Calculated properties

HSE06+D3 gives Ba2LaBiO6 (space group R-3) an energy of formation of -2.5 eV per atom.

r2SCAN+rVV10 predicts that Sr₂H₃Cl (space group P3̄m1, trigonal) has a density of 3.55 g/cm³, an energy above competing phases of 17 meV/atom and a cohesive energy of 3.31 eV/atom.

DFT-r2SCAN gives the CeRu₂B₂C (112) surface (space group I4/mmm, tetragonal) a work function of 3.9 eV.

r2SCAN+rVV10 gives IrTeI (space group F-43m) a shear modulus of 20 GPa and a Young's modulus of 51 GPa.

a test of r2SCAN+U+rVV10's magnetic order (no splitting calculated) predicts that NiCrBr₄ (space group Pc, monoclinic) has a mean altermagnetic splitting in HSE06 of 0.000 eV.

DFT-HSE06 predicts that half-Heusler ZrNiPb has a calculated least direct gap of 1.24 eV.

DFT-PBE gives Sc₂Mn (space group I4/mcm, tetragonal) a largest atomic moment of 2.31 μB, a magnetisation of 0.29 T, a size of the spin polarisation at Fermi level of 18 % and a lead of parallel spins over the best other order of 22 meV per magnetic atom.

r2SCAN+rVV10 gives ZrOTe (space group R3̄m, rhombohedral) a bulk modulus of 47 GPa.

r2SCAN+U, with Tb³⁺ and U = 5 eV predicts that LiTbMgHg₄ (space group I4̄m2, tetragonal) (U: 5, valence: 3) has a position of the highest filled 4f level by r2SCAN+U of -4.8 eV and a position of the lowest empty 4f level by r2SCAN+U of 1.4 eV.

DFT-r2SCAN gives stibiotantalite (TaSbO₄) an electronic permittivity by r2SCAN of 5.33.

DFT-PBE gives CoTiO₃ (space group R3̄, rhombohedral) a density of 4.96 g/cm³, an energy above competing phases of 110 meV/atom and a cohesive energy of 6.01 eV/atom. When it is measured, the density is 4.986 g/cm³ (X-ray).

r2SCAN+rVV10 predicts that MoBrF₂ (space group Immm, orthorhombic) has a largest atomic moment of 1.25 μB, a magnetisation of 0.00 T and a lead of parallel spins over the best other order of -264 meV per magnetic atom.

r2SCAN+U gives Tl₂NiCoCl₆ (space group Pmma, orthorhombic) a net moment of 0.0 μB per atom.

DFT-PBE gives MnPtAu2 (space group I4/mmm) a largest atomic moment of 4.01 μB, a magnetisation of 0.78 T, a size of the spin polarisation at Fermi level of 0.0 % and a lead of parallel spins over the best other order of 46 meV per magnetic atom.

an optimally tuned hybrid (PBE-based) predicts that CsAs₄O₆Cl (space group P6/mmm, hexagonal) has a tuned share of exact exchange at short range of 40.6 % and a spread of the Wannier function that it's tuned on of 1.67 Å².

DFT-r2SCAN gives Cu₂NiO₃ (space group C2/m, monoclinic) a density of 6.70 g/cm³, an energy above competing phases of 53 meV/atom and a cohesive energy of 4.34 eV/atom.